DFT results

crystal & space group & case & theory & surface energy σ [J/m^2] \\
\hline
Pt2Mo-type Ni₂V & - & (001) facet, t_film = 18.8 Å & PBE & 2.94 \\
intermetallic TiCoNi₂Al₂ & Amm2 & (010) facet, t_film = 8.3 Å & EAM (force field) & 1.27 \\
gallium aluminum antimonide Ga₂AlSb₃ & P3m1 & (11-20) facet, t_film = 4.4 Å & PET-MAD-S 1.6 (machine-learned potential) & 0.51 \\
HfTiSi2 & P21/m & (010) surface, 3.7 Å film & PBEsol & 2.15 \\